Computed values

Within PBEsol, Pb3ZnS4 (P4/mmm, #123) (using the Pb3SnS4 cell parameters) is found to have a lowest zone-centre optic mode frequency (negative when imaginary) of -148.2 cm⁻¹.
Within r2SCAN+D4, As2OS2 (P1, #1) (remark: doubtful: it includes the strain energy of another functional's geometry) is found to have a ΔHf of -0.54 eV/atom.
Within PBEsol, CdHg2Zn3S6 (P3m1, #156) (remark: without LO-TO splitting) is found to have a highest optical phonon frequency at Γ of 336 cm⁻¹.
GaGeSb (P-3m1, #164) was studied in PET-OMAD-S (machine-learned potential), where its bulk modulus B equals 49 GPa.
Within PBEsol, Mg3Nb2O8 (C2/m, #12) (-4.5% axial strain along [001] at fixed cross-section) is found to have a lowest zone-centre optic mode frequency (negative when imaginary) of 121.8 cm⁻¹.
Co4P4SeS3 (R3, #146) (under biaxial strain of +1.2% in the (10-10) plane) was studied in MACE-MPA-0+D3(BJ) (machine-learned potential), where its ΔE vs. the undeformed cell equals 4.010 meV/atom and its mean in-plane stress (negative in compression) equals 3.899 GPa.
Within SevenNet-0 (machine-learned potential), HfNiBi (F-43m, #216) (under biaxial strain of -3% in the (110) plane) is found to have a mean atomic volume of 20.0 A^3/atom.
Within rVV10, Ti3SeS5 (P31m, #157) is found to have a bulk modulus B of 41 GPa.
Within WC, La2YGa (P4/mmm) (on the lattice of La2YSn) is found to have a computed energy gap of 0.00 eV.
ZrVCr4 (F-43m, #216) was studied in HSE06, where its computed energy gap equals 0.00 eV.
Within HSE06+D3(BJ), ZnSbS3 (C2/m, #12) (remark: doubtful: it relaxed to a cell whose proportions differ from the given one's by over 8%) is found to have a computed energy gap of 1.16 eV.
Within HSEsol, La2Pt2Zn (C2/m, #12) is found to have a mean density of states in a window of roughly ±0.4 eV centred on EF of 0.483 states/eV per atom.
Within PBEsol, NbVN2 (P3m1, #156) is found to have a lowest zone-centre optic mode frequency (negative when imaginary) of 114.7 cm⁻¹, a phonon contribution to the basal-plane electrical resistivity at 300 K of 75.95 μΩ-cm, a c-axis resistivity due to electron-phonon scattering at 300 K of 77.06 μΩ-cm, a λ of 0.784 and a mean free path of electrons at 300 K of 2.243 nm.
Within HSE12s+SOC, Sc2HfCu (P4/mmm) (remark: without LO-TO splitting) is found to have a highest optical phonon frequency at Γ of 183 cm⁻¹.
Within sX-LDA, KSrI3 (Cmcm, #63) (at p = 4 GPa) is found to have a computed min. direct gap of 4.261 eV.
Cs2HgCl (Cmcm, #63) was studied in PBEsol, where its polycrystalline shear modulus in the Voigt-Reuss-Hill approximation equals 3.76 GPa, its Young's modulus E in the Hill approximation equals 9.82 GPa, its Voigt-Reuss-Hill Poisson ratio ν_VRH equals 0.306, its aggregate compressional wave velocity VP equals 1.709 km/s, its isotropic aggregate VS equals 0.903 km/s and its θD from the mean sound velocity equals 84.38 K.